PET-MAD-S 1.6 (machine-learned potential) predicts that Na2NiO2 (Immm) (+1% uniaxial strain along [100]) has an energy difference ΔE with respect to the unstrained lattice of 0.883 meV/atom and a uniaxial normal stress (compression negative) of 2.343 GPa. SevenNet-l3i5 (machine-learned potential) gives In₂Ga₃AlSb₆ (Cm) (sheared by +3.6% between the [010] and [100] axes) an energy difference ΔE with respect to the unstrained lattice of 2.127 meV/atom and a shear stress of 0.591 GPa. PBE predicts that löllingite-type RuAs₂ (+2.4% (001) biaxial strain) has an energy difference ΔE with respect to the unstrained lattice of 22.34 meV/atom and a mean in-plane stress (negative in compression) of 8.170 GPa. PBE+D3(BJ) gives Ga₂TeSe (P3̄m1) (+2% (0001) biaxial strain) an energy difference ΔE with respect to the unstrained lattice of 5.821 meV/atom and a mean in-plane stress (negative in compression) of 1.751 GPa. MACE-MPA-0 (machine-learned potential) predicts that Na₃WN₃ (Cc) (+1% (010) biaxial strain) has an energy difference ΔE with respect to the unstrained lattice of -0.527 meV/atom and a mean in-plane stress (negative in compression) of -0.330 GPa. PET-OMat-S (machine-learned potential) gives WAl₄ (Cm) (-0.5% (010) biaxial strain) an energy difference ΔE with respect to the unstrained lattice of 0.496 meV/atom and a mean in-plane stress (negative in compression) of -1.134 GPa. MACE-MPA-0 (machine-learned potential) predicts that PbSi₂Ge₃ (Cm) (+0.75% (100) biaxial strain) has an energy difference ΔE with respect to the unstrained lattice of 0.621 meV/atom and a mean in-plane stress (negative in compression) of 0.527 GPa. r2SCAN predicts that MgGeN2 (P3m1) (+1.5% uniaxial strain along [0001]) has an energy difference ΔE with respect to the unstrained lattice of 2.147 meV/atom and a uniaxial normal stress (compression negative) of 4.016 GPa.